compound & symmetry & case & functional & remark & result \\
\hline
InGa2B2As5 & Cm & neutral As vacancy (site 1 of 5), 30-atom cell, from the pure elements & PET-OMat-S (machine-learned potential) & - & E_form 0.1 eV \\
Pt3Zn2 & - & (0001) thin film, film thickness ~11 Å, {111}-oriented with respect to the parent cubic axes, Ni in place of the outermost Pt & hybrid DFT (HSE06) & - & work function 4.4 eV \\
BaGa2Pd5 & Immm & - & WC & - & near-Fermi-level density of states (DOS, window half-width ≈ 0.2 eV) 0.300 states/eV per atom \\
Cu2FeGe3 & Cmmm & - & DFT-PBEsol & - & volume per atom 14 Å3/atom \\
Ga2MnO8W & Cmmm & Sn dopant on a Ga site (Sn(Ga)), substitution level 1/8 & DFT (r2SCAN) & - & net spin magnetization integrated over the cell 13 μ_B; max. atomic spin moment m_s 2.802 μ_B \\
molybdenum mononitride (MoN) & P6_3/mmc & Zr dopant on a Mo site (Zr(Mo)) (site 1 of 2), substitution level 1/36 & DFT-PBEsol & doubtful & substitutional energy -2.2 eV \\
Mg3Hf2TaN6 & C2/m & - & PET-MAD-S 1.6 (machine-learned potential) & - & lowest Γ-point phonon frequency excluding acoustic modes (imaginary reported as negative) 118.3 cm^-1 \\
(1 1 0) AsCoMg surface & Pnma & 5.0 Å thick film & PBEsol+SOC & - & near-Fermi-level density of states (DOS, window half-width ≈ 0.2 eV) 0.722 states/eV per atom; max. atomic spin moment m_s 1.362 μ_B; magnitude of the largest atomic orbital magnetic moment 0.083 μ_B \\
(0 1 0) AlGa2Ru3 surface & Cmmm & 12.7 Å thick film & TM & - & computed band gap 0.0 eV \\
Al5Ni4Rh & P4/mmm & - & r2SCAN+rVV10 & - & near-Fermi-level density of states (DOS, window half-width ≈ 0.2 eV) 0.376 states/eV per atom \\
Ag2BaGa2Mg2 & R-3m & - & DFT-PBEsol & - & E_form -0.3 eV per atom \\
C6NbTa4V & P3m1 & neutral vacancy on the Ta sublattice (v(Ta)) (site 1 of 4), periodic cell with 48 atoms & DFT (r2SCAN) & - & near-Fermi-level density of states (DOS, window half-width ≈ 0.4 eV) 0.328 states/eV per atom \\
Zr6AuGa & Pm-3 & neutral Zr-on-Au antisite, 32-atom cell & DFT (r2SCAN) & - & near-Fermi-level density of states (DOS, window half-width ≈ 0.4 eV) 1.015 states/eV per atom \\
IrLa3Pd2Sn3 & P-62m & neutral La interstitial (La(i)), 27-atom host supercell, chemical potentials taken from the elemental phases & r2SCAN+SOC & doubtful: it includes the strain energy of another functional's geometry & E_form 5.2 eV \\
calcium metavanadate (CaV2O6) & C2/c & - & DFT-PBEsol & - & m_e* 2.48 m₀ \\
ordered Ag2Te0.5Se2.5 & I4/m & - & optB88-vdW & - & near-Fermi-level density of states (DOS, window half-width ≈ 0.2 eV) 0.497 states/eV per atom \\